Task: estimate the GGA-PBEsol result for RuCu<sub>2</sub> [P-3m1, no. 164].
Answer: volume 12.3 Å³/atom

Task: estimate the PET-OMAD-S (machine-learned potential) result for Sr<sub>2</sub>AgBi [P4/mmm, no. 123] (started as P4/mmm (form 1)).
Answer: volume 31.1 Å³/atom

Q: What does SCAN give for indium monofluoride (InF) [Fm-3m, no. 225]?
A: The volume is 20.4 Å³/atom.

Task: estimate the DFT-LDA result for stannite Cu<sub>2</sub>HgSnS<sub>4</sub> (at 6 GPa).
Answer: volume 19.0 Å³/atom

Q: What does SG4 give for LaAg5Se4 [C2/m] (+0.8% biaxial strain in the (100) plane)?
A: The volume is 23.3 Å³/atom.

Task: estimate the GGA-PBEsol result for W<sub>2</sub>IrRh<sub>3</sub>Al<sub>2</sub> [Fmm2, no. 42].
Answer: volume 13.8 Å³/atom

Task: estimate the GGA-PBEsol result for ordered PbZr<sub>0.5</sub>Ti<sub>0.5</sub>O<sub>3</sub> [P4/mmm, no. 123].
Answer: volume 13.2 Å³/atom

Q: What does PET-MAD-S 1.6 (machine-learned potential) give for Nb<sub>5</sub>Ni<sub>2</sub> [I4/mmm, no. 139]?
A: The volume is 16.0 Å³/atom.

Task: estimate the PET-OMat-S (machine-learned potential) result for MgHg<sub>2</sub>S<sub>3</sub> [Cm, no. 8].
Answer: volume 25.6 Å³/atom

Task: estimate the PET-OMat-S (machine-learned potential) result for Y<sub>5</sub>O<sub>7</sub> [C2/m, no. 12] (+1.5% uniaxial strain along [010]).
Answer: volume 13.9 Å³/atom

Q: What does r2SCAN meta-GGA give for Ir<sub>5</sub>Cu [P4/mmm, no. 123]?
A: The volume is 13.9 Å³/atom.

Task: estimate the r2SCAN+D3(BJ) result for Nb<sub>3</sub>Si<sub>2</sub> [P4/mbm, no. 127].
Answer: volume 15.6 Å³/atom

Task: estimate the HSE12s result for Sc<sub>3</sub>CoGa<sub>3</sub>Ge<sub>2</sub> [P-62m, no. 189].
Answer: volume 16.7 Å³/atom

Q: What does PET-MAD-S 1.6 (machine-learned potential) give for Sc<sub>4</sub>ZrN<sub>5</sub> [I4/m, no. 87] (-1% biaxial strain in the (100) plane)?
A: The volume is 11.3 Å³/atom.

Q: What does r2SCAN meta-GGA give for Mg3ZnGe2Si2O12 [P1]?
A: The volume is 10.6 Å³/atom.

Q: What does GGA-PBEsol give for Zr3TiSb4 [P3m1]?
A: The volume is 23.3 Å³/atom.